Simulation summary

| formula | space group | functional | volume [A^3/atom] |
|---|---|---|---|
| Si5C3 | P-43m | DFT-PBEsol | 13 |